Computed values

Sb impurity in TiC (#225) (chemical potentials bounded by the elemental phases or spontaneous vacancy formation, competing compounds not considered) was studied in DFT (r2SCAN) (remark: this method missed its lab check), where its Q (V_C mechanism, equilibrium, Ti-rich, from the most stable site) equals 2.98 eV and its C-rich equilibrium activation enthalpy of diffusion via V_C, with its most stable site as the zero of energy equals 5.38 eV.
Within DFT (r2SCAN), Bi impurity in TaC (#225) (chemical potentials bounded by the elemental phases or spontaneous vacancy formation, competing compounds not considered) (remark: this method missed its lab check; may not be converged with the cell's size; this route is in doubt) is found to have a Q (V_C mechanism, equilibrium, Ta-rich, from the most stable site) of 6.30 eV and a C-rich equilibrium activation enthalpy of diffusion via V_C, with its most stable site as the zero of energy of 8.19 eV.
Ag impurity in ZrC (#225) (chemical potentials bounded by the elemental phases or spontaneous vacancy formation, competing compounds not considered) was studied in optB86b-vdW on r2SCAN geometries (remark: the same calculation in r2SCAN missed its lab check), where its Q (V_C mechanism, equilibrium, Zr-rich, from the most stable site) equals 3.23 eV and its C-rich equilibrium activation enthalpy of diffusion via V_C, with its most stable site as the zero of energy equals 4.42 eV.